Calculated properties

Within rev-vdW-DF2, a 5-layer stack of BN in Ab Bc Cb Ba Ac stacking (sites lettered from the bottom, anions in capitals) (remark: not checked against measurements) is found to have a V_2 − V_1 (mean electrostatic potential at each layer's atoms, layers numbered from the bottom) of 161.0 mV, a V_3 − V_2 (mean electrostatic potential at each layer's atoms, layers numbered from the bottom) of 8.0 mV, a V_4 − V_3 (mean electrostatic potential at each layer's atoms, layers numbered from the bottom) of 136.9 mV and a V_5 − V_4 (mean electrostatic potential at each layer's atoms, layers numbered from the bottom) of 108.0 mV.